Relaxed structures from a DFT study of Co substituting for Sc at the Σ5 (310)[001] symmetric tilt grain boundary in L12 Al3Sc

They can include metastable forms and reference structures, such as a clean host or a free molecule. Learned potentials proposed many of the starting structures, and made any amorphous part.

A periodic cell (Al132CoSc43, net moment 1 μB), relaxed in r2SCAN with the first 24 atoms held:
176
Lattice="8.1732 0 0 4.0866 12.923 0 0 0 29.1493" pbc="T T T"
Al 3.065 8.679 0.652
Al 7.152 8.679 0.652
Al 3.065 2.18 0.864
Al 7.152 2.18 0.864
Al 1.022 0.281 1.239
Al 5.108 0.281 1.239
Al 5.108 6.674 1.205
Al 9.195 6.674 1.205
Al 3.065 4.714 1.862
Al 7.152 4.714 1.862
Sc 7.152 11.267 1.947
Sc 11.238 11.267 1.947
Al 3.065 8.885 27.265
Al 7.152 8.885 27.265
Al 3.065 2.257 27.366
Al 7.152 2.257 27.366
Sc 5.108 10.694 28.375
Sc 9.195 10.694 28.375
Al 7.152 12.734 28.604
Al 11.238 12.734 28.604
Sc 5.108 3.984 28.725
Sc 9.195 3.984 28.725
Al 3.065 6.12 28.768
Al 7.152 6.12 28.768
Al 5.108 9.312 2.435
Al 9.195 9.312 2.438
Al 1.023 2.92 2.509
Al 5.109 2.92 2.508
Sc 3.065 7.359 3.222
Sc 7.152 7.359 3.222
Al 3.067 0.923 3.261
Al 7.152 0.923 3.261
Al 5.108 5.431 3.859
Al 9.195 5.431 3.859
Al 5.108 11.91 3.857
Al 9.195 11.91 3.857
Sc 3.066 3.52 4.546
Sc 7.153 3.52 4.546
Al 7.152 9.951 4.497
Al 11.237 9.952 4.497
Al 1.023 1.568 5.164
Al 5.109 1.567 5.164
Al 5.108 8.017 5.157
Al 9.195 8.016 5.157
Al 3.064 6.084 5.826
Al 7.151 6.084 5.826
Sc 7.151 12.547 5.801
Sc 11.238 12.547 5.8
Al 5.108 10.601 6.448
Al 9.195 10.601 6.448
Al 5.108 4.154 6.483
Al 9.195 4.153 6.484
Al 3.066 2.207 7.125
Al 7.15 2.207 7.125
Sc 3.063 8.659 7.121
Sc 7.15 8.659 7.122
Al 5.108 0.272 7.75
Al 1.021 0.271 7.75
Al 5.106 6.722 7.758
Al 9.194 6.722 7.76
Sc 3.064 4.785 8.441
Sc 7.15 4.787 8.441
Al 7.149 11.249 8.385
Al 11.238 11.249 8.384
Al 1.02 2.847 9.084
Al 5.108 2.849 9.089
Al 5.106 9.294 9.061
Al 9.192 9.3 9.056
Sc 3.063 0.897 9.697
Sc 7.152 0.897 9.695
Al 3.061 7.36 9.761
Al 7.149 7.361 9.76
Al 5.106 11.901 10.325
Al 9.193 11.901 10.324
Al 5.104 5.461 10.381
Al 9.192 5.456 10.388
Sc 7.149 9.958 10.93
Sc 11.234 9.957 10.93
Al 3.052 3.442 11.048
Al 7.159 3.44 11.046
Al 1.022 1.528 11.681
Al 5.11 1.522 11.677
Al 5.104 8.061 11.788
Al 9.189 8.061 11.789
Al 7.152 12.475 12.342
Al 11.239 12.474 12.341
Sc 3.065 6.026 12.381
Sc 7.139 6.027 12.37
Al 5.109 4.041 12.721
Al 9.194 4.055 12.764
Al 5.105 10.655 12.821
Al 9.191 10.659 12.813
Sc 3.066 2.228 13.837
Sc 7.161 2.231 13.832
Al 1.027 0.18 14.048
Al 5.116 0.176 14.057
Al 5.109 6.779 14.226
Al 9.182 6.8 14.177
Sc 3.044 8.907 14.181
Sc 7.153 8.908 14.191
Al 5.178 4.252 15.257
Al 9.246 4.328 15.365
Al 5.095 10.727 15.473
Al 9.186 10.705 15.465
Al 3.042 6.239 15.806
Al 7.196 6.242 15.844
Al 7.164 12.653 15.835
Al 11.249 12.653 15.832
Sc 1.034 1.666 16.511
Sc 5.153 1.671 16.531
Al 9.194 8.11 16.485
Al 5.103 8.199 16.452
Al 3.135 3.577 17.003
Al 7.236 3.704 17.08
Al 7.147 9.983 17.081
Al 11.22 9.971 17.078
Co 1.707 5.345 17.717
Sc 5.099 5.573 17.796
Al 5.123 12.018 17.824
Al 9.204 12.018 17.826
Al 3.08 1.036 18.419
Al 7.18 1.047 18.426
Al 2.986 7.424 18.385
Al 7.216 7.426 18.388
Al 1.065 3.099 19.012
Al 5.138 2.991 19.067
Sc 5.095 9.395 19.096
Sc 9.19 9.43 19.109
Al 3.059 4.902 19.705
Al 7.214 4.938 19.658
Al 7.149 11.363 19.718
Al 11.246 11.362 19.718
Al 9.19 6.785 20.282
Sc 1.029 0.396 20.351
Sc 5.123 0.398 20.354
Al 5.109 6.828 20.364
Al 3.066 2.341 20.996
Al 7.172 2.354 20.991
Al 3.048 8.757 21.021
Al 7.158 8.765 21.015
Sc 5.109 4.271 21.68
Sc 9.201 4.263 21.71
Al 5.11 10.718 21.67
Al 9.199 10.716 21.673
Al 3.055 6.204 22.293
Al 7.16 6.199 22.292
Al 7.154 12.655 22.296
Al 11.245 12.657 22.298
Al 1.027 1.681 22.935
Al 5.115 1.681 22.936
Sc 5.106 8.129 22.958
Sc 9.191 8.137 22.985
Al 3.071 3.633 23.616
Al 7.152 3.634 23.613
Al 7.149 10.076 23.625
Al 11.241 10.076 23.626
Sc 5.111 12.036 24.241
Sc 9.197 12.026 24.239
Al 5.11 5.569 24.312
Al 9.196 5.568 24.309
Al 3.069 1.026 24.872
Al 7.153 1.025 24.872
Al 3.068 7.462 24.929
Al 7.15 7.459 24.929
Sc 1.022 2.969 25.481
Sc 5.11 2.966 25.478
Al 5.108 9.482 25.578
Al 9.194 9.483 25.583
Al 7.153 11.401 26.221
Al 11.238 11.4 26.22
Al 3.068 4.861 26.337
Al 7.15 4.862 26.337
Al 1.022 0.445 26.891
Al 5.109 0.445 26.892
Sc 5.108 6.9 26.946
Sc 9.196 6.898 26.933
